rev-vdW-DF2 gives Ir(cod) adsorbed on Ir(100) (cod: 1,5-cyclooctadiene) a shortest Ir_ads–Ir_surf distance of 2.63 Å, a d_max(Ir-C) within the adsorbate of 2.21 Å and a longest intra-adsorbate C-C bond length of 1.54 Å.